Calculated properties

We ran vdW-DF2 on Rb$_{2}$NaInCl$_{4}$ [P2/m, No. 10] and found that its cell volume per atom is 33 Å³ per atom.

When YMg$_{5}$ [P6/mmm, No. 191] is calculated with TM, the formation energy from the elements is 0.0 eV per atom.

We ran r²SCAN-L on YVSe$_{4}$ [I4$_{1}$/a, No. 88] and found that its formation energy from the elements is -1.1 eV per atom.

When Ga2BSb3 [Imm2] is calculated with HISS, the calculated lowest direct bandgap is 1.206 eV.

When MgYAl$_{4}$ [P$\bar{3}$m1, No. 164] is calculated with r2SCAN, the phonon-limited basal-plane resistivity at 300 K is 23.33 uOhm cm, the phonon contribution to the c-axis resistivity at 300 K is 29.38 uOhm cm, the EPC constant λ is 0.368 and the electronic MFP λ$_{e}$ (T = 300 K) is 7.901 nm.

When ordered SnS$_{0.4}$Te$_{0.6}$ [Cm, No. 8] (under biaxial strain of -2% in the (001) plane) is calculated with PBEsol, the largest S–ligand distance in the first coordination shell is 2.886 Å and the relative change in the (001) interplanar spacing is 2.241 %.

When MnTiF$_{6}$ [P$\bar{1}$, No. 2] is calculated with PBEsol+DMFT, the maximum PM-phase persistent d-shell moment is 4.893 μ_B and the largest instantaneous d-shell magnetic moment is 4.904 μ_B.

We ran PET-OMat-S (machine-learned potential) on SrAu$_{4}$In [F$\bar{4}$3m, No. 216] and found that its longitudinal wave velocity of the polycrystalline aggregate is 2.805 km/s, its polycrystalline transverse sound velocity is 1.080 km/s and its elastic-constant Debye temperature T$_{D}$ is 130.2 K.

When LuSi2NbO8 [I-4m2] is calculated with PBEsol, the calculated energy gap is 2.8 eV.

We ran r2SCAN on Pt$_{2}$Cu$_{2}$AsPS$_{4}$ [Cm, No. 8] (remark: without LO-TO splitting) and found that its highest Γ-point phonon frequency is 441 cm^-1.

We ran PBEsol on B3 MgSe and found that its average lattice thermal conductivity at 300 K is 18.39 W/mK and its directionally averaged lattice thermal conductivity at 300 K without isotope scattering is 19.68 W/mK.

We ran HSE06 on BaNi [P6$_{3}$/mmc, No. 194] (remark: without LO-TO splitting) and found that its highest Γ-point phonon frequency is 212 cm^-1.

We ran PBEsol on Mg$_{6}$IrAg$_{2}$ [P$\bar{3}$m1, No. 164] (lattice fixed to that of Mg$_{6}$IrRh$_{2}$) and found that its phonon-limited basal-plane resistivity at 300 K is 6.142 uOhm cm, its phonon contribution to the c-axis resistivity at 300 K is 7.825 uOhm cm, its EPC constant λ is 0.227 and its electronic MFP λ$_{e}$ (T = 300 K) is 18.62 nm.

When Pd2CuAl3 [P-3m1] is calculated with LDA, the formation energy from the elements is -0.7 eV per atom.

We ran PET-OMat-S (machine-learned potential) on Fe$_{5}$Ga [C2/m, No. 12] (+2.4% uniaxial strain parallel to [010]) and found that its cell volume per atom is 12 Å³ per atom.

When SrAl2Si2O8 [P-3] is calculated with PET-OMAD-S (machine-learned potential), the average lattice thermal conductivity at 300 K is 5.474 W/mK, the in-plane (⊥ c) lattice thermal conductivity at 300 K is 6.288 W/mK, the c-axis lattice thermal conductivity at 300 K is 3.846 W/mK and the directionally averaged lattice thermal conductivity at 300 K without isotope scattering is 5.489 W/mK.